Calculated properties

With r²SCAN+rVV10, we obtain for BiTlCl4 (space group C2/c) a calculated smallest valence-to-conduction band separation at the same k-point of 3.70 eV and a calculated band gap including spin-orbit coupling of 2.72 eV.
Calculations on Pd2YLiP2 (space group P-3m1) with DFT (r2SCAN) yield a ΔE_f of -1.04 eV per atom.
With DFT (r2SCAN), we obtain for Al4CuPtSc2 (space group Amm2) a C44 of 65.5 GPa, a C55 of 76.4 GPa and a C66 of 109 GPa.
With r²SCAN+rVV10, we obtain for Pu2NaRb3Se6 (space group C2/m) an average volume per atom of 30.9 Å³/atom.
With DFT (r2SCAN), we obtain for Sn6Rh4Sr (space group I-42m) a worst-axis ρ_0λ of 59.5 ×10⁻¹⁶ Ω m².
With DFT (r2SCAN), we obtain for Ga11PdSr (space group C2/m) a plasma energy ħω_p of 5.60 eV, an rms electron group velocity at E_F of 8.56 ×10⁵ m/s, a ρ_0 × λ of 14.5 ×10⁻¹⁶ Ω m², a plasma frequency along the direction where it is lowest of 4.83 eV, a maximum Drude plasma frequency of 6.25 eV and a best-axis ρλ of 12.1 ×10⁻¹⁶ Ω m².
Calculations on Rh2AuSn (space group Fm-3m) with DFT (r2SCAN) yield a C11 of 232 GPa, a C12 of 175 GPa and a C44 of 76.7 GPa.
Calculations on In2Ag2Te3Se (space group C2) with r²SCAN+rVV10 yield an electric field gradient V_zz at Se of -15.5 ×10²¹ V/m² and a Se-site field-gradient asymmetry parameter of 0.74.